Computed values

Task: estimate the DFT-r2SCAN result for the CuAl2-type NiZr2 (1 0 1) surface (10.2 Å thin film).
Answer: density of electronic states g(E) within roughly 0.2 eV on either side of the Fermi level 1.073 states/eV per atom

Task: estimate the PET-OMat-S+D3(BJ) (machine-learned potential) result for Sb4Se3Te3 in C2/m.
Answer: minimum optical phonon frequency ω_min at the Γ point (imaginary modes negative) 53.23 cm⁻¹

Q: What does DFT-PBE give for the (100) surface of NbSiAs in P4/nmm (3.5 Å film)?
A: The density of electronic states g(E) within roughly 0.2 eV on either side of the Fermi level is 0.844 states/eV per atom.

Q: What does DFT-PBE give for a 2D form of Bi6SSe2Te6 (remark: doubtful: it includes the strain energy of another functional's geometry)?
A: The enthalpy of mixing from the two-dimensional end members Bi2SeTe2 and Bi2STe2 of the same structure type is 2.288 meV per atom.

Task: estimate the DFT-PBEsol result for a sheet of LaBiO2I2 (remark: doubtful).
Answer: electron affinity 5.13 eV

Task: estimate the DFT-HSE06 result for a sheet of 1T-HfS2 in P-3m1 (3 layers).
Answer: electron affinity 5.02 eV

Task: estimate the DFT (LDA) result for Ga4In4SSe7 in No. 6 (remark: doubtful: it includes the strain energy of another functional's geometry).
Answer: formation energy from the elements -0.53 eV atom⁻¹

Task: estimate the DFT (LDA) result for CdHgSTe in No. 156 (remark: doubtful).
Answer: Hill shear modulus 13.58 GPa, isotropic Young's modulus in the Voigt–Reuss–Hill (VRH) scheme 37.59 GPa, C11 71.21 GPa, C12 47.30 GPa, C13 38.99 GPa and C33 92.32 GPa

Task: estimate the DFT-PBEsol result for the Cu3InO2 (0001) surface in No. 166 (9.7 Å thin film).
Answer: mean distance to the closest neighbouring atom 1.917 angstrom, film thickness t from the outermost nuclear positions 7.863 angstrom and minimum atomic pair distance r_min 1.815 angstrom

Task: estimate the DFT-HSE06 result for the (001) surface of rock-salt CsCl in Fm-3m (10.6 Å film).
Answer: calculated energy gap 5.75 eV
In experiments on bulk CsCl (Pm-3m), the band gap is 8.2 eV.

Q: What does rev-vdW-DF2 give for a 2D form of ClHf2PS2 in No. 6 (1-layer) (remark: doubtful)?
A: The VBM depth below vacuum is 5.58 eV.

Q: What does DFT-PBEsol give for CoNi in No. 166?
A: The density of electronic states g(E) within roughly 0.4 eV on either side of the Fermi level is 1.155 states/eV per atom, the spin polarization around the Fermi energy is -68.27 % and the maximum local spin moment is 1.706 Bohr magnetons.
Experimentally, CoNi (Fm-3m) has an ordered moment of 1.8 μB (for Co, neutron diffraction).

Q: What does AM05 give for the quaternary Heusler AlCoFeV (1 1 0) surface (4.0 Å thin film) (remark: doubtful: it includes the strain energy of another functional's geometry)?
A: The specific surface energy is 2.70 J m-2.

Task: estimate the DFT-PBE result for a neutral vacancy on the oxygen sublattice (V_O) (next to 2 Nb) in AlBa2NbO6 in No. 123 (relative to the pure elements, supercell of 30 atoms).
Answer: ΔE_f 5.53 eV

Q: What does DFT (LDA) give for the Al6Ni (11-20) surface in No. 166 (5.6 Å thin film)?
A: The work function φ is 4.26 eV.

Q: What does DFT-r2SCAN give for Au2ClCs2I5 in No. 107?
A: The CBM effective mass is 0.16 m0.

Q: What does DFT (LDA) give for C7Si6Sn in No. 160 (remark: doubtful: it includes the strain energy of another functional's geometry)?
A: The formation energy from the elements is -0.01 eV atom⁻¹.

Q: What does DFT-PBE give for chlorine replacing carbon (Cl_C) in CCa2Si3 in No. 155 (on 1 of 4 sublattice sites)?
A: The energy of substitution is -1.73 eV.

Q: What does SevenNet-0 (machine-learned potential) give for the O3-NaO2Ti (11-20) surface (7.5 Å thin film)?
A: The specific surface energy is 0.76 J m-2.

Task: estimate the PET-OMat-S (machine-learned potential) result for Cd3Te4Zn in No. 215.
Answer: formation energy from the elements -0.46 eV atom⁻¹

Task: estimate the TPSS result for a neutral selenium-on-platinum antisite (Se_Pt) (site 2 of 2) in PdPtS2Se2 in No. 2 (relative to the pure elements, supercell of 24 atoms) (remark: doubtful: it includes the strain energy of another functional's geometry).
Answer: ΔE_f 1.52 eV

Q: What does DFT-PBE give for the Fe2Ni (0001) surface in No. 164 (7.4 Å thin film)?
A: The specific surface energy is 2.18 J m-2.

Task: estimate the RPBE result for the (110) surface of L10 NiFe in P4/mmm (5.2 Å film).
Answer: density of electronic states g(E) within roughly 0.2 eV on either side of the Fermi level 1.010 states/eV per atom, spin polarization around the Fermi energy -59.69 % and maximum local spin moment 2.945 Bohr magnetons

Q: What does rev-vdW-DF2 give for HfN3RuTi in No. 44 (remark: doubtful: it includes the strain energy of another functional's geometry)?
A: The formation energy from the elements is -1.19 eV atom⁻¹.

Task: estimate the DFT-PBE result for the Co2NiSi6 (10-10) surface in No. 164 (6.6 Å thin film).
Answer: density of electronic states g(E) within roughly 0.2 eV on either side of the Fermi level 0.505 states/eV per atom

Task: estimate the HSEsol result for a sheet of BiSb3Te6 in Pm (2 layers).
Answer: electron affinity 4.39 eV

Task: estimate the DFT-PBEsol result for the (110) surface of chalcopyrite ZnSnP2 in I-42d (8.0 Å film).
Answer: electron affinity 4.55 eV
Measurements on ZnSnP2 (chalcopyrite, I-42d) find an electron affinity of 4.25 eV.

Task: estimate the DFT-PBE result for a neutral vacancy on the phosphorus sublattice (V_P) (site 2 of 3) in Ga2NP in No. 156 (supercell size: 36 atoms).
Answer: calculated electronic gap between occupied and empty levels 0.000 eV

Task: estimate the DFT-PBEsol result for the Ge4SeSnTe4 (11-20) surface in No. 160 (8.4 Å thin film).
Answer: VBM depth below vacuum 4.64 eV

Task: estimate the GFN1-xTB (tight binding) result for P substituting for S in NbMoS2Se2 in P-6m2 (1 in 8).
Answer: density of electronic states g(E) within roughly 0.4 eV on either side of the Fermi level 0.557 states/eV per atom

Task: estimate the Tersoff (force field) result for Ge7Si in No. 215.
Answer: mixing enthalpy (reference states: Si and Ge, both in space group Fd-3m) 3.595 meV per atom

Q: What does DFT-r2SCAN give for the Al2NP (1 0 0) surface in No. 115 (8.9 Å thin film)?
A: The specific surface energy is 1.06 J m-2.